Computed values

the reaction MoO2(acac)2(g) + 4/3 O3(g) → Mo(s) + 10 CO(g) + 7 H2(g) (acac: acetylacetonate) was studied in ωB97M-V with measured sublimation enthalpies (remark: this method missed its lab check), where its reaction enthalpy at 298 K equals -1.32 eV. the reaction Ru(chd)(CO)3(g) → Ru(s) + chd(g) + 3 CO(g) (chd: 1,3-cyclohexadiene) was studied in ωB97M-V with measured sublimation enthalpies (remark: this method missed its lab check), where its reaction enthalpy at 298 K equals 1.26 eV. the reaction RhCl(PF3)2(g) + 1/2 H2O(g) → Rh(s) + 2 PF3(g) + 1/4 O2(g) + HCl(g) was studied in CCSD(T) with measured sublimation enthalpies, where its reaction enthalpy at 298 K equals 0.96 eV. the reaction Ir(acac)3(g) + 57/4 O2(g) → Ir(s) + 9 CO2(g) + 6 CO(g) + 21/2 H2O(g) (acac: acetylacetonate) was studied in ωB97M-V with measured sublimation enthalpies (remark: this method missed its lab check), where its reaction enthalpy at 298 K equals -57.14 eV.